Crystal  Symmetry  Case  Theory  Bulk modulus B [GPa]  measured
rhombohedral In2Sc2AlN5  R3m  -  PET-OMAD-S+D3(BJ) (machine-learned potential)  213  -
rhombohedral Al5CuNi  R3m  -  PET-OMat-S (machine-learned potential)  99  -
orthorhombic Ga3P2As  Imm2  -  PET-OMat-S (machine-learned potential)  70  -
half-Heusler YNiBi  F-43m  -  DFT-PBE  80  -
trigonal Ga3SbAs2  P3m1  -  DFT (LDA)  66  -
rock-salt TiN  Fm-3m  -  GFN1-xTB (tight binding)  238  bulk modulus 277 GPa
trigonal Sc2LaN3  P-3m1  -  DFT-PBEsol  170  -
rhombohedral BAlSb2  R3m  -  PET-OMat-S (machine-learned potential)  62  -
tetragonal CSi9  I-4  -  GFN1-xTB (tight binding)  104  -
TiSSe  P3m1  on the lattice of SnSSe  PBE+D3(BJ)  10  -
rock-salt InN  Fm-3m  on the lattice of ScN  DFT-PBEsol  300  InN (rock-salt, Fm-3m): bulk modulus 163 GPa (high-pressure phase, zero-pressure value, energy-dispersive XRD)
orthorhombic Nb2ZrHfO8  C222  -  SevenNet-l3i5 (machine-learned potential)  169  -
tetragonal MoWO6  P4/mmm  -  PET-OMAD-S (machine-learned potential)  224  -
ZrSSe  P3m1  -  optB88-vdW  37  -
Cd3BeSe2Te2  P3m1  -  SevenNet-l3i5+D3(BJ) (machine-learned potential)  47  -
monoclinic In3Sc4N7  C2/m  -  PET-OMat-S (machine-learned potential)  179  -
monoclinic AlGa2Y3N6  Cm  -  SevenNet-l3i5+D3(BJ) (machine-learned potential)  133  -
B20 OsSi  -  -  DFT-PBE  212  -
face-centered cubic Co  -  -  EAM (force field)  176  bulk modulus 187 GPa (fcc)
GeSi11  P3m1  -  DFT-PBEsol  92  -
SiGe  P63/mmc  -  PET-MAD-S 1.6 (machine-learned potential)  84  -
trigonal AlGaSb2  P3m1  -  DFT-PBE  47  -
rhombohedral SnGeS2  R-3m  -  MACE-MPA-0 (machine-learned potential)  65  -
LuHgSn  F-43m  -  SevenNet-0 (machine-learned potential)  65  -